{"compound": "Sr3Ir4Pb13", "space_group": "Pm-3n, #223", "method": "DFT-r2SCAN", "shear modulus [GPa]": 28, "Young's modulus [GPa]": 74}
{"compound": "Heusler Ru2FeSi", "method": "DFT-r2SCAN", "largest atomic moment [μB]": 3.21, "magnetisation [T]": 0.94, "size of the spin polarisation at Fermi level [%]": 80, "lead of parallel spins over the best other order [meV per magnetic atom]": 107, "experiment": "ordered moment = 3.7 μB (Heusler, L21/B2, for Fe, 4.2 K)"}